- hydroxylated α-Al$_2$O$_3$(0001) slab carrying 15.3 bridging OH groups per square nanometer of surface, F atom (bonded to Si; accepting 2 H bonds from O; one of 4 alike) of intact adsorbed SiF4, coverage 0.73 per nm²: HSE06 ΔSCF on r²SCAN+rVV10 geometries (remark: not checked against measurements; a bond of the surface opens) F 1s binding energy minus that of F bonded to Si in gaseous SiF$_4$ -4.47 eV
- monoclinic ZrO2 (space group P21/c), interstitial F, charge -1, atom: F with 3 Zr at 2.18 to 2.44 Å and 6 O at 2.28 to 2.62 Å, part of the defect: HSE06 ΔSCF on r²SCAN geometries (remark: such values missed their lab check, which had only other elements) F 1s XPS chemical shift vs. F on the O site (q = +1) -2.03 eV
- bare RuAl(110) surface, F atom (in F4W; bonded to W, and to Al of the surface) of reacted WF6 (split into F4W (on Al and Ru) and 2 × F (on Al and Ru)), coverage 1.00 per nm²: RPBE ΔSCF on r²SCAN+rVV10 geometries (remark: not checked against measurements; other products may be lower) F 1s BE shift (after adding the work function of the surface without adsorbates, reference: F attached to W in WF$_6$ vapor) -3.45 eV
- NH$_2$- and NH-covered beta-phase Si$_3$N$_4$(0001) (6.0 and 6.0 per nm², respectively), F atom (bonded to W; one of 6 alike) of intact adsorbed WF6, coverage 0.67 per nm²: r²SCAN ΔSCF on r²SCAN+rVV10 geometries (remark: not checked against measurements; less sure, as electrons probably drifted into a level that the hole pulls down) F 1s binding energy minus that of F bonded to W in gaseous WF$_6$ -3.76 eV, final-state contribution to the F 1s core-level shift relative to F bonded to W in gas-phase WF$_6$ -1.21 eV
- Rh(111) (clean surface), F atom (bonded to 3 Rh of the surface; one of 2 alike) of reacted NF3 (split into N (on Rh) and 3 × F (on Rh)), coverage 1.01 per nm²: RPBE ΔSCF on r²SCAN+rVV10 geometries (remark: not checked against measurements; other products may be lower) F 1s BE shift (after adding the work function of the surface without adsorbates, reference: F attached to N in NF$_3$ vapor) -6.95 eV
- dried non-crystalline SiO$_2$ with strained, surface-exposed Si and free OH at an areal density of 1.4 nm⁻², F atom (in FN; bonded to N; accepting an H bond from O) of reacted NF3 (split into FNO (with O from the slab, with no bond to the surface) and 2 × F (on Si)), coverage 0.69 per nm²: PBEsol ΔSCF on r²SCAN+rVV10 geometries (remark: not checked against measurements; one small patch, and a learned potential made the glass; the surface is metastable, as it has a lower form; other products may be lower; less sure, as electrons probably drifted into a level that the hole pulls down) F 1s binding energy minus that of F bonded to N in gaseous NF$_3$ -4.36 eV
- clean Ge(100)-p(2×2) with buckled dimers, F atom (bonded to Ge of the surface) of reacted NF3 (split into F2N (on Ge) and F (on Ge)), coverage 0.78 per nm²: r²SCAN ΔSCF on r²SCAN+rVV10 geometries (remark: not checked against measurements; other products may be lower) F 1s binding energy minus that of F bonded to N in gaseous NF$_3$ -5.90 eV, initial-state contribution to the F 1s core-level shift relative to F bonded to N in gas-phase NF$_3$ -3.18 eV, final-state contribution to the F 1s core-level shift relative to F bonded to N in gas-phase NF$_3$ -2.72 eV
- bare NiSi(010), in the setting Pnma, whose b is the shortest axis, F atom (bonded to C; one of 3 alike) of intact adsorbed CF3COOH, coverage 0.89 per nm²: r²SCAN ΔSCF on r²SCAN+rVV10 geometries (remark: not checked against measurements; the thin slab distorts; the surface is metastable, as it has a lower form; at best metastable, as a reacted form is lower) F 1s BE shift (after adding the work function of the surface without adsorbates, reference: F attached to C in CF$_3$COOH vapor) -2.11 eV, initial-state contribution to the fluorine 1s chemical shift from fluorine bonded to carbon in CF$_3$COOH vapour, corrected by adding the adsorbate-free substrate's work function -0.29 eV, F 1s final-state shift (screening part only) vs. C-bonded F in CF$_3$COOH(g), after adding the adsorbate-free surface work function -1.82 eV